{"compound": "Zr4N3O", "space_group": "Cmmm", "method": "DFT-PBEsol", "formation energy [eV/atom]": -2.1}
{"compound": "TaV5C4", "system": "(100) film, about 12 Å thick (on the ordered crystal's own axes)", "method": "MS0", "density of states within about 0.2 eV of the Fermi level [states/eV per atom]": 0.733}
{"compound": "Cr4Ni", "space_group": "Fmmm", "system": "(010)-oriented surface, 7.7 Å thick", "method": "DFT (r2SCAN)", "density of states within about 0.2 eV of the Fermi level [states/eV per atom]": 1.071}
{"compound": "BaAg4As2", "space_group": "P42/mnm", "system": "(001) surface, 4.3 Å film", "method": "DFT (r2SCAN)", "electron affinity [eV]": 1.7}
{"compound": "BaZn3Ga4", "space_group": "P4/mmm", "method": "DFT (r2SCAN)", "remark": "doubtful", "density of states within about 0.4 eV of the Fermi level [states/eV per atom]": 0.350}
{"compound": "ZnVO3", "space_group": "Cmcm", "method": "hybrid DFT (HSE06)", "largest spin moment on one atom [μB]": 0.716}
{"compound": "CuAg5ZnO8", "space_group": "Immm", "method": "DFT (LDA)", "density of states within about 0.4 eV of the Fermi level [states/eV per atom]": 0.479}
{"compound": "PtV2S6", "system": "W substituting for V in a sheet, 1 in 6", "method": "optB86b-vdW", "work function [eV]": 5.4}
{"compound": "Z phase (NbCrN)", "system": "neutral Va_Nb defect, 24-atom supercell, elemental reference states", "method": "r²SCAN+SOC", "formation energy [eV]": 3.2}
{"compound": "LaYPd2", "space_group": "P4/mmm", "system": "Ni_Pd defect, site fraction 1/16", "method": "DFT-PBEsol", "substitution energy [eV]": 1.1}
{"compound": "YRuSn2", "space_group": "Cmcm", "method": "PET-OMat-S (machine-learned potential)", "remark": "without LO-TO splitting", "highest zone-center phonon frequency [cm-1]": 189}
{"compound": "Sn3GeSe4", "space_group": "Pm", "system": "Bi_Se defect (site 1 of 4), site fraction 1/16", "method": "optB88-vdW", "remark": "doubtful: it includes the strain energy of another functional's geometry", "substitution energy [eV]": 1.7}
{"compound": "In4Ga2TeSe5", "space_group": "P3m1", "system": "Ge_Ga defect (next to 1 In and 3 Se), site fraction 1/6", "method": "DFT (r2SCAN)", "remark": "doubtful: the moment doesn't fit the electron count, so bands are partly filled on this k-mesh", "net spin moment of the cell [μB]": 0.877, "largest spin moment on one atom [μB]": 0.147}
{"compound": "InGa3N4", "space_group": "I-42m", "system": "neutral N vacancy, 32-atom cell, from the pure elements", "method": "DFT (r2SCAN)", "formation energy [eV]": 3.2}
{"compound": "MnHfSb2", "space_group": "P-3m1", "system": "(10-10) surface, 6.9 Å film", "method": "DFT (r2SCAN)", "density of states within about 0.2 eV of the Fermi level [states/eV per atom]": 0.452, "spin polarisation near the Fermi level [%]": 2.49, "largest spin moment on one atom [μB]": 3.808}
{"compound": "Co2Ni3", "space_group": "R-3m", "method": "PET-OMat-S (machine-learned potential)", "remark": "without LO-TO splitting", "highest zone-center phonon frequency [cm-1]": 285}
{"compound": "A15 Nb3In", "system": "Mo_Nb defect, site fraction 1/24", "method": "HSE12s", "density of states within about 0.4 eV of the Fermi level [states/eV per atom]": 0.998}
{"compound": "InGa2Al3P6", "space_group": "P1", "system": "B_Ga defect, site fraction 1/6", "method": "DFT (r2SCAN)", "lattice constant a [Å]": 5.495, "lattice constant b [Å]": 6.703, "lattice constant c [Å]": 7.753, "mean distance from the doped site to its 4 nearest neighbours [Å]": 2.058, "change in volume per atom [%]": -2.799}
{"compound": "HfTi4C2N3", "space_group": "I4mm", "system": "Zr substituting for Hf, 1 in 5", "method": "hybrid DFT (HSE06)", "density of states within about 0.4 eV of the Fermi level [states/eV per atom]": 0.238}
{"compound": "Rb2PdH4", "space_group": "P4_2/mnm", "system": "(100)-oriented surface, 14.5 Å thick", "method": "AM05", "electron affinity [eV]": 1.1}
{"compound": "Fe2Ni5", "space_group": "C2/m", "system": "(100)-oriented surface, 10.0 Å thick", "method": "DFT (r2SCAN)", "net magnetic moment [μB/atom]": 1.3}
{"compound": "stannite copper zinc germanium sulfide", "space_group": "I-42m", "system": "In_Ge defect, site fraction 1/5", "method": "optB88-vdW", "remark": "doubtful: it includes the strain energy of another functional's geometry", "substitution energy [eV]": -0.5}
{"compound": "Hf2Ti2SnS10", "space_group": "C2/m", "method": "SOGGA", "calculated band gap [eV]": 0.4}
{"compound": "Ti7C3N4", "space_group": "R-3m", "system": "B_N defect (site 2 of 2), 8.33% B doping", "method": "TM", "density of states within about 0.4 eV of the Fermi level [states/eV per atom]": 0.305}
{"compound": "Cs2AuAs", "space_group": "Cmcm", "method": "DFT-PBEsol", "calculated band gap [eV]": 0.8}
{"compound": "TiIrCo2", "space_group": "P4/mmm", "system": "Hf_Ti defect, site fraction 1/8", "method": "hybrid DFT (HSE06)", "substitution energy [eV]": 0.2}
{"compound": "NaLiSn2Br6", "space_group": "R3", "system": "neutral Na_Sn defect (site 1 of 2), 30-atom supercell, elemental reference states", "method": "DFT (r2SCAN)", "remark": "doubtful: it includes the strain energy of another functional's geometry", "formation energy [eV]": -1.4}
{"compound": "Ca3TaNb3N8", "space_group": "R-3m", "system": "neutral Ta_Nb defect, 30-atom supercell", "method": "r²SCAN+SOC", "density of states within about 0.4 eV of the Fermi level [states/eV per atom]": 0.240}
{"compound": "La2Ag3InAl4", "space_group": "P-4m2", "system": "neutral Ag_La defect, 30-atom supercell", "method": "hybrid DFT (HSE06)", "density of states within about 0.4 eV of the Fermi level [states/eV per atom]": 0.349}
{"compound": "wurtzite magnesium sulfide", "space_group": "P6_3mc", "system": "(11-20)-oriented surface, 18.1 Å thick", "method": "DFT (LDA)", "electron affinity [eV]": 3.6}
{"compound": "CrCu7", "space_group": "Fm-3m", "method": "DFT (LDA)", "density of states within about 0.4 eV of the Fermi level [states/eV per atom]": 0.418, "spin polarisation near the Fermi level [%]": 1.38, "largest spin moment on one atom [μB]": 3.197}
{"compound": "Ti2In", "space_group": "P63/mmc", "method": "DFT (LDA)", "density of states within about 0.2 eV of the Fermi level [states/eV per atom]": 1.387}